Calculated properties

We ran r2SCAN on rhombohedral CaCeN2 (space group #166) and found that its nearest neighbours (Ce–N) is 2.42 Å and its nearest neighbours (Ca–N) is 2.60 Å. When triclinic Sr3Fe3N5 (space group #2) is calculated with r2SCAN, the volume is 14.8 Å³ per atom. We ran r2SCAN+rVV10 on Bi2Sn3Te6 (space group R3m) and found that its states at the Fermi level per eV per atom of its element (Bi 6s) is 0.001, its states at the Fermi level per eV per atom of its element (Bi 6p) is 0.25, its states at the Fermi level per eV per atom of its element (Sn 5s) is 0.022, its states at the Fermi level per eV per atom of its element (Sn 5p) is 0.040, its states at the Fermi level per eV per atom of its element (Te 5s) is 0.011 and its states at the Fermi level per eV per atom of its element (Te 5p) is 0.058. When tetragonal La2Ni4IrSn3 (space group #115) is calculated with r2SCAN, the states at Fermi level with spin-orbit coupling is 0.82 per eV per atom.